First-principles data

Crystal & Symmetry & Case & Functional & Remark & Result \\
\hline
Ni$_{4}$Pd$_{3}$PtSi$_{8}$ & Pm, #6 & $\mathrm{Co_{Ni}}$ (10-fold site), 1 in 8 & BEEF-vdW & - & DOS within ~0.4 eV of E$_{F}$ 0.279 states/eV per atom \\
Mo$_{3}$W$_{3}$TaN$_{7}$ & Cm, #8 & $\mathrm{Va_{W}}^{×}$ (site 2 of 3), 42-atom cell & r²SCAN+D3(BJ)-ATM & - & DOS within ~0.4 eV of E$_{F}$ 0.412 states/eV per atom \\
Zn$_{2}$AgMg & I-4m2, #119 & $\mathrm{Ag_{Mg}}^{×}$, 32-atom cell & r²SCAN+SOC & - & DOS within ~0.4 eV of E$_{F}$ 0.226 states/eV per atom \\
Rh$_{3}$W & P6$_{3}$/mmc, #194 & $\mathrm{Nb_{Rh}}$, 1 in 18 & HSE06 & - & DOS within ~0.4 eV of E$_{F}$ 0.525 states/eV per atom \\
CrMoWC$_{3}$ & P-6, #174 & - & r2SCAN & - & DOS within ~0.4 eV of E$_{F}$ 0.246 states/eV per atom \\
Pt$_{4}$HfSr$_{2}$Ge$_{3}$ & C222, #21 & $\mathrm{Co_{Pt}}$ (site 1 of 3), 1 in 12 & PBEsol & - & DOS within ~0.4 eV of E$_{F}$ 0.558 states/eV per atom; near-E$_{F}$ spin polarization 0.32 %; total magnetic moment per cell 1.379 μB; maximum local spin moment 1.031 μB \\
GaZn$_{2}$Ag & R3m, #160 & $\mathrm{In_{Zn}}$ (site 1 of 2), 25% In & vdW-DF3-opt2 & - & DOS within ~0.4 eV of E$_{F}$ 0.305 states/eV per atom \\
SnInMg$_{14}$ & P4/mmm, #123 & $\mathrm{Ag_{Mg}}$ (site 2 of 5), 1 in 28 & GAM & - & DOS within ~0.4 eV of E$_{F}$ 0.391 states/eV per atom \\
L12 Cu$_{3}$Au & - & $\mathrm{Ga_{Cu}}$, 1 in 24 & LDA & doubtful & DOS within ~0.4 eV of E$_{F}$ 0.277 states/eV per atom \\
NiRu$_{2}$Mo & P4/mmm, #123 & $\mathrm{Al_{Ni}}$, 1 in 8 & HSE06 & - & DOS within ~0.4 eV of E$_{F}$ 0.528 states/eV per atom \\
Mn$_{3}$GeC & R-3m, #166 & - & N12 & - & DOS within ~0.4 eV of E$_{F}$ 1.288 states/eV per atom; near-E$_{F}$ spin polarization -17.58 %; maximum local spin moment 2.694 μB \\
WZr$_{2}$Ge$_{2}$ & P4/mbm, #127 & - & HSE06 & - & DOS within ~0.4 eV of E$_{F}$ 0.263 states/eV per atom \\
Zn$_{3}$ScMg & P2$_{1}$/m, #11 & $\mathrm{Sc_{i}}^{×}$, 40-atom cell & MS-B86bl & - & DOS within ~0.4 eV of E$_{F}$ 0.502 states/eV per atom \\
MnSnSb2O8 & Cmmm & neutral Mn-on-Sb antisite, 24-atom cell & HSE06 & not the ground state & DOS within ~0.4 eV of E$_{F}$ 0.027 states/eV per atom; near-E$_{F}$ spin polarization 100 %; total magnetic moment per cell 12 μB; maximum local spin moment 4.098 μB \\
HfMo11Ge4 & C2 & middle pair & PBEsol & - & DOS within ~0.4 eV of E$_{F}$ 0.480 states/eV per atom \\
CuYBC & P4/nmm, #129 & $\mathrm{Co_{Cu}}$, 1 in 8 & TM & - & DOS within ~0.4 eV of E$_{F}$ 0.315 states/eV per atom \\
AuAgIr$_{2}$Ti$_{8}$ & I4/mmm, #139 & - & r²SCAN-L & - & DOS within ~0.4 eV of E$_{F}$ 0.589 states/eV per atom; energy relative to the composition-weighted average of Ti$_{4}$IrAu and Ti$_{4}$IrAg in their P4/mmm forms -3.503 meV atom⁻¹ \\
CsCl-type InLa & - & $\mathrm{La_{In}}^{×}$, 32-atom cell & HSE06 & - & DOS within ~0.4 eV of E$_{F}$ 0.562 states/eV per atom \\
Ga$_{4}$Au$_{3}$IrLa$_{2}$ & C222, #21 & - & r2SCAN & - & DOS within ~0.4 eV of E$_{F}$ 0.524 states/eV per atom \\
HfSe$_{3}$ & P2$_{1}$/m, #11 & $\mathrm{Mg_{Hf}}$, 1 in 8 & optB88-vdW & - & DOS within ~0.4 eV of E$_{F}$ 0.316 states/eV per atom \\
A15 IrMo$_{3}$ & - & $\mathrm{Zn_{Ir}}$, 1 in 8 & r²SCAN+SOC & - & DOS within ~0.4 eV of E$_{F}$ 0.960 states/eV per atom \\
LuAgSn & P31m & Sb substituting for Sn (next to 3 Ag and 6 Lu), 1 in 9 & HSE06 & - & DOS within ~0.4 eV of E$_{F}$ 0.179 states/eV per atom \\
YbRhIn5 & P4/mmm & Ta substituting for Yb, 1 in 4 & HSE06 & doubtful & DOS within ~0.4 eV of E$_{F}$ 0.252 states/eV per atom \\
purple plague (AuAl2) & Fm-3m & - & vdW-DF3-opt2 & - & DOS within ~0.4 eV of E$_{F}$ 0.299 states/eV per atom \\